Relaxed structures from a DFT study of interstitial Hf at the 30° Shockley partial in Si (Fd-3m)

They can include metastable forms and reference structures, such as a clean host or a free molecule. Learned potentials proposed many of the starting structures, and made any amorphous part.

The defect in the perfect supercell (HfSi576, charge -1, net moment 1 μB), relaxed in r2SCAN:
577
Lattice="20.0042 -18.8602 0 20.0042 18.8602 0 0 0 15.3993" pbc="T T T"
Si 20.008 -16.5 0.001
Si 22.23 -15.715 0.001
Si 15.559 -13.361 0
Si 22.229 -13.358 0.001
Si 17.782 -12.574 0
Si 24.451 -12.572 0.002
Si 11.114 -10.217 -0.001
Si 17.781 -10.217 0
Si 24.442 -10.213 0.006
Si 13.336 -9.431 0
Si 20.003 -9.43 0.001
Si 26.66 -9.418 0.021
Si 13.336 -7.073 0
Si 20.003 -7.073 0
Si 26.663 -7.062 0.009
Si 8.892 -6.287 0
Si 15.559 -6.288 0
Si 22.225 -6.286 0.001
Si 28.882 -6.278 0.019
Si 8.892 -3.929 0
Si 15.559 -3.931 0
Si 22.225 -3.928 0.001
Si 28.883 -3.925 0.008
Si 35.577 -3.925 0.004
Si 4.445 -3.145 0
Si 11.114 -3.144 0
Si 17.781 -3.145 0
Si 24.447 -3.142 0.001
Si 31.103 -3.137 0.019
Si 4.445 -0.789 0.001
Si 11.114 -0.787 0.001
Si 17.781 -0.788 0
Si 24.447 -0.785 0
Si 31.113 -0.78 0.004
Si 37.792 -0.781 0.001
Si 0.005 0.004 0
Si 6.667 -0.004 0.001
Si 13.337 -0.002 0.001
Si 20.003 0 -0.001
Si 26.67 0.001 0
Si 33.34 -0.002 0.001
Si 6.667 2.352 0.001
Si 13.337 2.354 0
Si 26.67 2.359 -0.001
Si 33.34 2.356 0
Si 8.888 3.134 0.002
Si 15.561 3.135 0
Si 28.893 3.145 -0.001
Si 35.563 3.142 0
Si 8.892 5.489 0.006
Si 28.894 5.502 -0.001
Si 11.114 6.262 0.002
Si 24.449 6.289 -0.001
Si 31.118 6.286 -0.001
Si 24.451 8.646 -0.001
Si 26.674 9.431 0
Si 20.008 11.788 -0.001
Si 26.674 11.788 0
Si 15.589 12.583 0.001
Si 22.229 12.573 0
Si 22.228 14.93 0
Si 17.791 15.724 0.001
Si 11.067 8.592 0.052
Si 13.393 9.404 0.112
Si 13.38 11.853 0.069
Si 18.893 -15.718 1.925
Si 18.893 -13.36 1.926
Si 25.564 -13.357 1.927
Si 14.447 -12.574 1.925
Si 21.115 -12.574 1.926
Si 14.447 -10.217 1.924
Si 21.111 -10.216 1.927
Si 27.776 -10.212 1.937
Si 10.004 -9.43 1.924
Si 16.669 -9.431 1.925
Si 23.33 -9.428 1.93
Si 29.991 -9.419 1.94
Si 10.004 -7.073 1.924
Si 16.669 -7.074 1.925
Si 23.33 -7.07 1.93
Si 29.998 -7.066 1.935
Si 12.226 -6.288 1.925
Si 18.891 -6.289 1.925
Si 25.549 -6.283 1.932
Si 32.213 -6.273 1.945
Si 5.559 -3.93 1.925
Si 12.226 -3.93 1.925
Si 18.892 -3.932 1.925
Si 25.555 -3.926 1.929
Si 32.223 -3.922 1.937
Si 7.781 -3.144 1.926
Si 14.448 -3.146 1.926
Si 21.113 -3.143 1.925
Si 27.775 -3.135 1.931
Si 34.451 -3.147 1.924
Si 1.114 -0.785 1.925
Si 7.78 -0.788 1.926
Si 14.448 -0.789 1.925
Si 21.114 -0.786 1.924
Si 27.778 -0.78 1.928
Si 34.452 -0.789 1.926
Si 3.336 0.001 1.926
Si 10.003 -0.003 1.926
Si 16.671 -0.005 1.926
Si 23.336 0.002 1.924
Si 30.002 0.005 1.928
Si 36.675 -0.001 1.925
Si 3.337 2.359 1.926
Si 10.002 2.352 1.926
Si 16.671 2.352 1.924
Si 23.337 2.359 1.923
Si 30.004 2.361 1.925
Si 36.675 2.356 1.925
Si 5.559 3.145 1.926
Si 12.226 3.133 1.929
Si 18.892 3.144 1.923
Si 25.559 3.146 1.924
Si 32.228 3.143 1.925
Si 12.22 5.487 1.928
Si 18.892 5.502 1.92
Si 25.561 5.503 1.923
Si 32.229 5.5 1.925
Si 7.781 6.29 1.926
Si 14.446 6.258 1.92
Si 21.116 6.289 1.922
Si 27.784 6.289 1.924
Si 21.121 8.646 1.923
Si 27.786 8.646 1.923
Si 16.696 9.441 1.919
Si 23.343 9.432 1.925
Si 16.684 11.796 1.927
Si 23.341 11.789 1.925
Si 18.906 12.576 1.929
Si 25.563 12.574 1.925
Si 18.899 14.933 1.926
Si 21.12 15.718 1.926
Si 14.488 8.615 1.988
Si 15.559 -13.36 3.85
Si 11.115 -10.216 3.849
Si 13.336 -9.431 3.849
Si 13.336 -7.074 3.849
Si 8.894 -6.287 3.85
Si 15.558 -6.289 3.85
Si 8.893 -3.93 3.85
Si 15.559 -3.933 3.85
Si 17.781 -3.148 3.85
Si 17.782 -0.792 3.849
Si 24.447 -0.783 3.85
Si 37.787 -0.787 3.85
Si 0.001 -0.001 3.85
Si 20.003 0 3.849
Si 33.339 0 3.85
Si 20.004 2.358 3.847
Si 33.34 2.357 3.85
Si 22.226 3.145 3.848
Si 28.892 3.148 3.85
Si 22.227 5.502 3.847
Si 28.894 5.504 3.849
Si 11.11 6.289 3.848
Si 17.782 6.287 3.846
Si 24.45 6.289 3.848
Si 31.118 6.287 3.849
Si 24.455 8.646 3.848
Si 20.012 9.433 3.849
Si 26.677 9.432 3.849
Si 26.677 11.789 3.849
Si 15.557 12.575 3.847
Si 17.783 15.716 3.849
Si 20.005 -16.503 3.85
Si 22.227 -15.717 3.851
Si 22.227 -13.359 3.851
Si 17.781 -12.574 3.85
Si 24.449 -12.572 3.851
Si 17.779 -10.217 3.85
Si 24.44 -10.214 3.855
Si 19.999 -9.431 3.851
Si 26.659 -9.427 3.855
Si 19.998 -7.074 3.852
Si 26.665 -7.069 3.853
Si 22.219 -6.286 3.853
Si 28.888 -6.282 3.853
Si 22.223 -3.929 3.851
Si 28.89 -3.924 3.852
Si 35.563 -3.928 3.85
Si 4.449 -3.143 3.851
Si 11.116 -3.145 3.851
Si 24.445 -3.14 3.851
Si 31.11 -3.131 3.855
Si 4.448 -0.786 3.85
Si 11.115 -0.789 3.851
Si 31.112 -0.777 3.854
Si 6.67 0 3.85
Si 13.339 -0.006 3.853
Si 26.668 0.007 3.851
Si 6.67 2.358 3.85
Si 13.337 2.35 3.853
Si 26.669 2.363 3.85
Si 8.892 3.144 3.85
Si 15.56 3.136 3.85
Si 35.562 3.142 3.85
Si 8.889 5.501 3.851
Si 15.561 5.493 3.851
Si 11.101 8.648 3.854
Si 17.789 8.646 3.85
Si 13.318 9.442 3.857
Si 13.329 11.798 3.855
Si 20.013 11.79 3.852
Si 22.234 12.574 3.852
Si 22.231 14.932 3.85
Si 18.893 -15.718 5.775
Si 18.893 -13.36 5.775
Si 25.561 -13.358 5.776
Si 14.447 -12.574 5.775
Si 21.115 -12.573 5.776
Si 14.446 -10.217 5.775
Si 21.109 -10.216 5.777
Si 27.776 -10.212 5.776
Si 10.005 -9.43 5.774
Si 16.667 -9.432 5.775
Si 23.328 -9.429 5.777
Si 29.998 -9.426 5.779
Si 10.004 -7.073 5.775
Si 16.667 -7.075 5.775
Si 23.332 -7.071 5.776
Si 30.001 -7.068 5.777
Si 12.226 -6.289 5.775
Si 18.887 -6.289 5.775
Si 25.554 -6.284 5.776
Si 32.223 -6.28 5.778
Si 5.561 -3.929 5.775
Si 12.227 -3.932 5.775
Si 18.89 -3.933 5.774
Si 25.557 -3.926 5.775
Si 32.223 -3.923 5.775
Si 7.783 -3.143 5.775
Si 14.449 -3.149 5.775
Si 21.111 -3.143 5.775
Si 27.779 -3.139 5.775
Si 34.449 -3.143 5.774
Si 1.113 -0.786 5.775
Si 7.782 -0.786 5.775
Si 14.45 -0.793 5.775
Si 21.114 -0.785 5.774
Si 27.779 -0.781 5.774
Si 34.451 -0.787 5.774
Si 3.336 0 5.775
Si 10.004 -0.001 5.775
Si 16.672 -0.007 5.773
Si 23.335 0.004 5.774
Si 30 0.009 5.776
Si 36.674 -0.002 5.774
Si 16.673 2.349 5.772
Si 3.336 2.358 5.775
Si 10.003 2.357 5.775
Si 23.336 2.361 5.773
Si 30.002 2.364 5.775
Si 36.674 2.356 5.775
Si 5.558 3.145 5.775
Si 12.225 3.143 5.775
Si 18.893 3.143 5.773
Si 25.558 3.149 5.774
Si 32.227 3.143 5.774
Si 12.22 5.503 5.775
Si 18.893 5.502 5.772
Si 25.56 5.505 5.774
Si 32.229 5.5 5.774
Si 7.778 6.29 5.776
Si 14.443 6.286 5.772
Si 21.117 6.288 5.773
Si 27.783 6.29 5.774
Si 14.445 8.646 5.766
Si 21.124 8.645 5.771
Si 27.787 8.646 5.774
Si 16.67 9.435 5.771
Si 23.346 9.432 5.772
Si 16.668 11.792 5.774
Si 23.347 11.789 5.774
Si 18.894 12.574 5.774
Si 25.568 12.574 5.774
Si 18.895 14.931 5.774
Si 21.118 15.716 5.774
Si 20.005 -16.503 7.7
Si 22.228 -15.717 7.7
Si 15.558 -13.361 7.7
Si 22.227 -13.359 7.7
Si 17.781 -12.575 7.7
Si 24.449 -12.571 7.701
Si 11.115 -10.216 7.7
Si 17.777 -10.217 7.7
Si 24.444 -10.214 7.699
Si 13.336 -9.431 7.7
Si 19.997 -9.431 7.7
Si 26.665 -9.427 7.699
Si 13.336 -7.074 7.701
Si 19.998 -7.074 7.699
Si 26.667 -7.069 7.699
Si 8.894 -6.287 7.7
Si 15.558 -6.29 7.701
Si 22.219 -6.286 7.698
Si 28.89 -6.283 7.702
Si 8.893 -3.93 7.7
Si 15.559 -3.933 7.701
Si 22.223 -3.928 7.699
Si 28.89 -3.926 7.698
Si 35.563 -3.929 7.698
Si 4.448 -3.143 7.699
Si 11.116 -3.145 7.7
Si 17.781 -3.148 7.699
Si 24.444 -3.14 7.698
Si 31.112 -3.136 7.697
Si 4.448 -0.786 7.7
Si 11.115 -0.788 7.699
Si 17.783 -0.791 7.698
Si 24.446 -0.782 7.698
Si 31.113 -0.781 7.697
Si 37.787 -0.787 7.699
Si 0.001 -0.001 7.7
Si 6.67 0 7.7
Si 13.338 -0.004 7.698
Si 20.003 0 7.699
Si 26.668 0.007 7.697
Si 33.338 -0.001 7.699
Si 6.67 2.358 7.7
Si 13.337 2.353 7.698
Si 20.004 2.358 7.699
Si 26.669 2.363 7.698
Si 33.339 2.356 7.699
Si 8.892 3.144 7.7
Si 15.561 3.134 7.694
Si 22.226 3.145 7.699
Si 28.891 3.15 7.699
Si 35.562 3.142 7.7
Si 8.89 5.502 7.7
Si 15.562 5.49 7.69
Si 22.227 5.503 7.698
Si 28.894 5.505 7.699
Si 11.111 6.289 7.703
Si 17.782 6.287 7.698
Si 24.45 6.29 7.699
Si 31.118 6.287 7.699
Si 11.101 8.646 7.702
Si 17.793 8.646 7.69
Si 24.455 8.647 7.698
Si 13.318 9.443 7.675
Si 20.014 9.432 7.694
Si 26.677 9.432 7.698
Si 13.331 11.799 7.701
Si 20.011 11.789 7.696
Si 26.677 11.789 7.7
Si 15.557 12.575 7.702
Si 22.233 12.574 7.696
Si 22.231 14.931 7.699
Si 17.783 15.716 7.699
Si 14.495 8.608 9.535
Si 18.893 -15.718 9.625
Si 18.893 -13.361 9.625
Si 25.564 -13.357 9.625
Si 14.447 -12.574 9.625
Si 21.115 -12.574 9.625
Si 14.447 -10.217 9.626
Si 21.109 -10.216 9.623
Si 27.782 -10.213 9.617
Si 10.003 -9.43 9.624
Si 16.669 -9.432 9.626
Si 23.328 -9.428 9.62
Si 30.001 -9.42 9.626
Si 10.004 -7.073 9.625
Si 16.669 -7.074 9.626
Si 23.33 -7.07 9.621
Si 30 -7.067 9.624
Si 12.225 -6.288 9.625
Si 18.891 -6.288 9.625
Si 25.549 -6.282 9.619
Si 32.218 -6.282 9.62
Si 5.559 -3.929 9.624
Si 12.226 -3.931 9.625
Si 18.892 -3.931 9.624
Si 25.554 -3.925 9.62
Si 32.226 -3.926 9.615
Si 7.781 -3.144 9.624
Si 14.448 -3.145 9.624
Si 21.113 -3.143 9.624
Si 27.775 -3.134 9.619
Si 34.451 -3.147 9.624
Si 1.114 -0.786 9.624
Si 7.781 -0.787 9.625
Si 14.448 -0.788 9.624
Si 21.114 -0.786 9.624
Si 27.778 -0.779 9.62
Si 34.452 -0.789 9.623
Si 3.336 0.001 9.625
Si 10.004 -0.002 9.624
Si 16.672 -0.005 9.621
Si 23.337 0.002 9.624
Si 30.001 0.007 9.619
Si 36.675 -0.002 9.624
Si 3.337 2.358 9.625
Si 10.004 2.354 9.624
Si 16.671 2.351 9.621
Si 23.337 2.359 9.624
Si 30.003 2.363 9.622
Si 36.674 2.356 9.624
Si 5.559 3.145 9.625
Si 12.227 3.138 9.623
Si 18.892 3.144 9.623
Si 25.559 3.146 9.624
Si 32.228 3.143 9.624
Si 12.22 5.493 9.624
Si 18.892 5.502 9.625
Si 25.561 5.503 9.624
Si 32.229 5.5 9.625
Si 7.782 6.289 9.626
Si 14.45 6.254 9.621
Si 21.116 6.289 9.623
Si 27.783 6.289 9.624
Si 21.123 8.646 9.62
Si 27.785 8.646 9.624
Si 16.699 9.439 9.62
Si 23.343 9.432 9.62
Si 16.679 11.795 9.623
Si 23.341 11.789 9.623
Si 18.902 12.574 9.62
Si 25.563 12.574 9.623
Si 18.898 14.931 9.623
Si 21.119 15.717 9.623
Si 13.431 9.378 11.426
Si 20.007 -16.502 11.549
Si 22.229 -15.716 11.55
Si 15.559 -13.36 11.549
Si 22.228 -13.359 11.55
Si 24.451 -12.572 11.549
Si 11.113 -10.216 11.55
Si 24.438 -10.214 11.544
Si 26.654 -9.416 11.525
Si 26.662 -7.062 11.542
Si 8.891 -6.287 11.549
Si 22.225 -6.286 11.55
Si 28.879 -6.276 11.533
Si 8.892 -3.93 11.55
Si 15.559 -3.931 11.55
Si 22.225 -3.928 11.549
Si 28.881 -3.923 11.541
Si 35.573 -3.932 11.544
Si 4.446 -3.144 11.549
Si 11.114 -3.144 11.55
Si 17.781 -3.145 11.549
Si 24.447 -3.142 11.548
Si 31.1 -3.133 11.524
Si 4.447 -0.787 11.55
Si 11.115 -0.787 11.55
Si 17.782 -0.788 11.548
Si 24.447 -0.785 11.548
Si 31.112 -0.776 11.543
Si 37.79 -0.786 11.549
Si 0.003 0.001 11.549
Si 6.669 -0.002 11.55
Si 13.337 -0.002 11.549
Si 20.003 0 11.548
Si 26.67 0.001 11.549
Si 33.34 -0.002 11.547
Si 6.67 2.355 11.55
Si 13.337 2.354 11.549
Si 20.003 2.358 11.548
Si 26.67 2.359 11.549
Si 33.34 2.356 11.549
Si 8.892 3.14 11.549
Si 15.561 3.134 11.545
Si 22.225 3.145 11.548
Si 28.893 3.145 11.549
Si 35.563 3.142 11.549
Si 8.897 5.495 11.545
Si 22.227 5.503 11.548
Si 28.894 5.502 11.549
Si 17.781 6.288 11.549
Si 24.449 6.289 11.548
Si 31.117 6.286 11.549
Si 11.109 8.623 11.521
Si 17.794 8.645 11.55
Si 24.452 8.646 11.547
Si 20.014 9.431 11.544
Si 26.674 9.432 11.548
Si 13.365 11.803 11.503
Si 20.009 11.789 11.548
Si 26.673 11.789 11.549
Si 22.229 12.573 11.548
Si 22.229 14.931 11.549
Si 17.788 15.718 11.547
Si 17.782 -12.574 11.55
Si 17.781 -10.217 11.55
Si 13.336 -9.431 11.55
Si 20.003 -9.43 11.55
Si 13.336 -7.074 11.55
Si 20.003 -7.073 11.55
Si 15.558 -6.288 11.55
Si 15.563 5.489 11.551
Si 11.12 6.279 11.555
Si 15.575 12.573 11.551
Si 14.503 8.604 13.449
Si 18.896 -15.716 13.475
Si 18.895 -13.359 13.475
Si 25.556 -13.368 13.475
Si 14.447 -12.575 13.475
Si 21.117 -12.572 13.475
Si 14.447 -10.217 13.475
Si 21.115 -10.215 13.475
Si 27.692 -10.249 13.47
Si 29.86 -9.462 13.508
Si 10.002 -9.43 13.474
Si 16.669 -9.431 13.475
Si 23.337 -9.426 13.475
Si 10.002 -7.073 13.475
Si 16.67 -7.074 13.475
Si 23.339 -7.069 13.475
Si 29.932 -7.03 13.473
Si 12.225 -6.287 13.475
Si 18.892 -6.287 13.475
Si 25.561 -6.283 13.476
Si 32.224 -6.15 13.506
Si 5.558 -3.93 13.474
Si 12.225 -3.93 13.475
Si 18.892 -3.93 13.474
Si 25.557 -3.926 13.474
Si 32.228 -3.84 13.469
Si 7.78 -3.144 13.475
Si 14.448 -3.145 13.475
Si 21.114 -3.143 13.474
Si 27.78 -3.144 13.475
Si 34.479 -3.138 13.473
Si 1.113 -0.787 13.474
Si 7.781 -0.787 13.475
Si 14.448 -0.788 13.475
Si 21.114 -0.785 13.473
Si 27.78 -0.787 13.474
Si 34.458 -0.781 13.474
Si 3.334 -0.003 13.475
Si 10.003 -0.001 13.475
Si 16.671 -0.004 13.473
Si 23.336 0.001 13.474
Si 30.002 0 13.474
Si 36.68 0.003 13.474
Si 3.333 2.354 13.475
Si 10.004 2.355 13.475
Si 16.67 2.352 13.472
Si 23.337 2.359 13.473
Si 30.005 2.358 13.474
Si 36.677 2.359 13.474
Si 5.555 3.137 13.475
Si 12.226 3.141 13.475
Si 18.891 3.143 13.473
Si 25.559 3.145 13.473
Si 32.228 3.142 13.474
Si 12.226 5.494 13.477
Si 18.894 5.501 13.472
Si 25.56 5.503 13.473
Si 32.229 5.499 13.474
Si 7.781 6.256 13.476
Si 14.447 6.268 13.471
Si 21.116 6.289 13.472
Si 27.783 6.288 13.473
Si 21.121 8.646 13.471
Si 27.784 8.646 13.473
Si 16.688 9.438 13.47
Si 23.342 9.431 13.472
Hf 12.225 10.218 13.477
Si 16.68 11.79 13.475
Si 23.34 11.789 13.473
Si 18.897 12.573 13.473
Si 25.562 12.574 13.474
Si 18.896 14.93 13.474
Si 21.117 15.716 13.474
Si 20.003 2.358 15.397
Si 22.225 3.145 15.398
Si 15.562 5.489 15.393
Si 22.227 5.503 15.397
Si 17.781 6.288 15.395
Si 17.794 8.646 15.391
Si 20.013 9.431 15.398
